Simulation summary

At the r2SCAN+rVV10+SOC level, Se substitutional at the W site of freestanding single-layer 2H-WSe₂ (remark: such values missed their lab check) shows a transition level above valence band (+1/0) of -0.15 eV, a transition level below conduction band (+1/0) of 1.56 eV, a transition level relative to the vacuum level (+1/0) of -5.24 eV, a transition level above valence band (0/-1) of 0.93 eV, a transition level below conduction band (0/-1) of 0.48 eV and a transition level relative to the vacuum level (0/-1) of -4.16 eV.
According to r2SCAN with HSE06 band edges, the Niᵢ defect in rutile TiO₂ (remark: a lower state may be missing; less sure for a partly filled d or f shell; the host's gap is unsure) has a transition level above valence band (+4/+3) of 1.02 eV, a transition level below conduction band (+4/+3) of 2.35 eV, a transition level above valence band (+3/+2) of 1.61 eV, a transition level below conduction band (+3/+2) of 1.77 eV, a transition level above valence band (+2/0) of 3.05 eV and a transition level below conduction band (+2/0) of 0.33 eV.
According to r2SCAN+rVV10+SOC, substitutional Sn at the B site with an adjacent H adatom in a freestanding h-BN monolayer (remark: such values missed their lab check) has a transition level above valence band (0/-1) of 4.30 eV and a transition level relative to the vacuum level (0/-1) of -1.74 eV.
At the HSE06 hybrid DFT level, As on Al's site in α-AlF3 (space group R-3c) (remark: a charge may not be stable; the host's gap may be too narrow) shows a transition level above valence band (0/-1) of 8.71 eV, a transition level below conduction band (0/-1) of 1.82 eV, a transition level above valence band (-1/-2) of 8.94 eV and a transition level below conduction band (-1/-2) of 1.60 eV.
At the r2SCAN with HSE06 band edges + a hydrogenic model with r2SCAN's band mass level, Si on Ga's site in β-Ga2O3 (space group C2/m) (on the 4i site with 4 O neighbours at a mean 1.85 Å) (remark: the host's gap may be too narrow; this method missed its lab check) shows a transition level above valence band (+1/0) of 4.17 eV and a transition level below conduction band (+1/0) of 0.03 eV. As measured, Ga2O3 (β, C2/m) has a defect level below the conduction band of 28 meV (for Si, shallow donor, neutral state of negative-U donor; Si assignment proposed, EPR temperature dependence) and a defect level below the conduction band of 30 meV (for Si, donor, Ga site, temperature-dependent Hall effect).
According to HSE06 hybrid DFT, O_i in a-In-Ga-Zn-O (In:Ga:Zn = 1:3:6) (at a site where it rests at charge 0 as a peroxide ion, with O bonded to Ga at 1.95 Å, Zn at 2.00 Å, Zn at 2.23 Å, and O bonded to In at 2.31 Å, In at 2.36 Å) (remark: a learned potential made the glass; not checked against measurements, and a related check on crystals missed; one site in one model; includes a lasting rearrangement of the glass) has a transition level above valence band (0/-2) of 1.38 eV.
At the DD-r2SCAN level, the Hg_Hf defect in monoclinic HfO₂ (in its lowest form at each charge) (remark: not checked against measurements) shows a transition level above valence band (-1/-2) of 1.83 eV, a pressure coefficient of the transition level's height above the valence band (-1/-2) of 15 meV/GPa and a pressure coefficient of the transition level's depth below the conduction band (-1/-2) of -7 meV/GPa.
According to r2SCAN+rVV10, Ti on Hf's site in free-standing monolayer 1T-HfS2 (remark: such values missed their lab check) has a transition level above valence band (+2/0) of -0.56 eV, a transition level below conduction band (+2/0) of 2.19 eV, a transition level relative to the vacuum level (+2/0) of -7.27 eV, a transition level above valence band (0/-1) of 1.52 eV, a transition level below conduction band (0/-1) of 0.11 eV and a transition level relative to the vacuum level (0/-1) of -5.19 eV.
According to HSE06 hybrid DFT, OH at the S site of a free-standing CdI2-type (1T) ZrS₂ monolayer (remark: depends on the cell's size; the carrier is lower when delocalised; such values missed their lab check) has a transition level above valence band (0/-1) of 2.22 eV, a transition level below conduction band (0/-1) of -0.16 eV and a transition level relative to the vacuum level (0/-1) of -4.89 eV.
At the DD-RSH-CAM level, the Ti_Zn defect in ZnInGaO₄ (space group R3m) (remark: less sure for a partly filled d or f shell; the host's gap may be too wide; this method missed its lab check) shows a transition level above valence band (+2/+1) of 4.10 eV and a transition level below conduction band (+2/+1) of 0.37 eV.
At the dielectric-dependent range-separated hybrid r2SCAN level, Au adatom on free-standing monolayer GaSe (remark: such values missed their lab check) shows a transition level above valence band (+1/0) of 1.50 eV, a transition level below conduction band (+1/0) of 2.24 eV, a transition level relative to the vacuum level (+1/0) of -5.30 eV, a transition level above valence band (0/-1) of 2.99 eV, a transition level below conduction band (0/-1) of 0.74 eV and a transition level relative to the vacuum level (0/-1) of -3.80 eV.
At the DD-r2SCAN level, the Mo_Al defect in α-Al₂O₃ (space group R3̄c) (in its lowest form at each charge) (remark: not checked against measurements) shows a transition level above valence band (0/-1) of 7.94 eV, a pressure coefficient of the transition level's height above the valence band (0/-1) of 11 meV/GPa and a pressure coefficient of the transition level's depth below the conduction band (0/-1) of 39 meV/GPa.
At the HSE06 hybrid DFT level, Se_Zr point defect in suspended monolayer 1T-ZrSe₂ (remark: such values missed their lab check) shows a transition level above valence band (0/-2) of 1.29 eV, a transition level below conduction band (0/-2) of -0.08 eV and a transition level relative to the vacuum level (0/-2) of -4.89 eV.
At the r2SCAN with HSE06 band edges level, Cu on Zn's site in wurtzite ZnO (space group P63mc) (remark: less sure for a partly filled d or f shell; a charge may not be stable; the host's gap may be too narrow; this method missed its lab check) shows a transition level above valence band (0/-1) of 2.53 eV and a transition level below conduction band (0/-1) of 0.01 eV. Experimentally, ZnO (P63mc) has a defect level below the conduction band of 0.2 eV (for Cu, acceptor, Cu on Zn site, ground state) and a defect level below the conduction band of 0.17 eV (for Cu, acceptor, approximate).
At the dielectric-dependent range-separated hybrid r2SCAN level, copper adatom on a free-standing trigonal-prismatic (2H) MoS₂ monolayer (remark: such values missed their lab check) shows a transition level above valence band (+1/0) of 1.78 eV, a transition level below conduction band (+1/0) of 0.98 eV and a transition level relative to the vacuum level (+1/0) of -4.88 eV.
According to HISS, the Hg_Si defect in quartz (SiO₂) (space group P3₂21) (net spin 1 μB at charge +1 and 0 μB at charge 0) (remark: it has rearranged away from the named sites; the same atoms are lower as another defect; this method missed its lab check) has a transition level above valence band (+1/0) of 1.26 eV and a transition level below conduction band (+1/0) of 7.71 eV.
According to HISS, Mo on In's site in bixbyite In2O3 (space group Ia-3) (on the In site with 6 O neighbours at a mean 2.19 Å, net spin 0 μB at charge +3 and 1 μB at charge +2) (remark: this method missed its lab check) has a transition level above valence band (+3/+2) of 1.81 eV and a transition level below conduction band (+3/+2) of 1.74 eV.
According to r2SCAN meta-GGA, the Ru_C defect in C (space group Fd3̄m) (net spin 1 μB at charge +1 and 0 μB at charge 0) (remark: one charge would lose its carrier to a band; this method missed its lab check) has a transition level above valence band (+1/0) of -0.31 eV and a transition level below conduction band (+1/0) of 4.67 eV.
At the HSE06 hybrid DFT level, Sb on Si's site in beta-Si3N4 (space group P63/m) (net spin 1 μB at charge -2 and 0 μB at charge -3) (remark: it has rearranged away from the named sites) shows a transition level above valence band (-2/-3) of 5.15 eV and a transition level below conduction band (-2/-3) of 0.61 eV.
At the HSE06 hybrid DFT level, the Niᵢ defect in rutile SnO₂ (space group P4₂/mnm) (remark: a lower state may be missing; less sure for a partly filled d or f shell; the host's gap may be too narrow; this method missed its lab check) shows a transition level above valence band (+3/+2) of 0.40 eV and a transition level below conduction band (+3/+2) of 2.46 eV.
According to r2SCAN with HSE06 band edges, the Co_Y defect in YAl₃N₄ (space group Cm) (an ordered alloy) (remark: less sure for a partly filled d or f shell; the host's gap may be too narrow; this method missed its lab check) has a transition level above valence band (+2/+1) of 0.56 eV, a transition level below conduction band (+2/+1) of 3.15 eV, a transition level above valence band (+1/0) of 1.05 eV, a transition level below conduction band (+1/0) of 2.66 eV, a transition level above valence band (0/-1) of 2.33 eV and a transition level below conduction band (0/-1) of 1.38 eV.
According to DD-RSH-CAM, the W_In defect in zinc-blende InP (space group F4̄3m) (remark: spin-orbit coupling matters here, and is left out; less sure for a partly filled d or f shell) has a transition level above valence band (+1/0) of 1.23 eV and a transition level below conduction band (+1/0) of 0.22 eV.
According to HSE06 hybrid DFT, the N_O defect in yttrium aluminum garnet (Y₃Al₅O₁₂) (remark: an unsure finite-size correction; the carriers may be the host's own; a charge may not be stable; the host's gap may be too narrow; not checked against measurements) has a transition level above valence band (+5/+4) of 0.44 eV and a transition level below conduction band (+5/+4) of 5.85 eV.
At the r2SCAN with HSE06 band edges level, the Sc_La defect in hexagonal La₂O₃ (space group P3̄m1) (remark: less sure for a partly filled d or f shell; r2SCAN misplaces the host's 4f levels; the carriers may be the host's own; a charge may not be stable; the host's gap may be too narrow) shows a transition level above valence band (+2/0) of 0.83 eV and a transition level below conduction band (+2/0) of 4.45 eV.